We ran HSE06 + spin-orbit coupling on holes in GaAgLa2S5 (Cmc21) and found that its maximum power factor divided by relaxation time at 300 K is 15 ×10¹⁰ W/(m K² s), its maximum power factor divided by relaxation time at 600 K is 23 ×10¹⁰ W/(m K² s) and its maximum power factor divided by relaxation time at 900 K is 27 ×10¹⁰ W/(m K² s). We ran r2SCAN + spin-orbit coupling on electrons in ZnSr2S3 (Pnma) and found that its maximum power factor divided by relaxation time at 300 K is 3.5 ×10¹⁰ W/(m K² s), its maximum power factor divided by relaxation time at 600 K is 10 ×10¹⁰ W/(m K² s) and its maximum power factor divided by relaxation time at 900 K is 20 ×10¹⁰ W/(m K² s). We ran HSE06 + spin-orbit coupling on electrons in TiNa4O4 (P-1) and found that its maximum power factor divided by relaxation time at 300 K is 3.3 ×10¹⁰ W/(m K² s), its maximum power factor divided by relaxation time at 600 K is 9.1 ×10¹⁰ W/(m K² s) and its maximum power factor divided by relaxation time at 900 K is 16 ×10¹⁰ W/(m K² s). When holes in BiSb3Te3S3 (Cm) is calculated with r2SCAN + spin-orbit coupling (remark: The undoped crystal's own electrons and holes change the coefficient by 10 μV/K or more up to 10¹⁸ per cm³ at 300 K, up to 10¹⁹ at 600 K and up to 10¹⁹ at 900 K, and the second set's often at heavier doping and lower temperature too. Those values, of which some even have their sign reversed, hang on the gap, and on giving electrons and holes the same relaxation time. r2SCAN usually makes a gap too narrow. HSE06 gives these bands a gap of 0.27 eV), the maximum PF/τ at 300 K with a Seebeck coefficient of at least 100 μV/K in magnitude is 1.5 ×10¹⁰ W/(m K² s).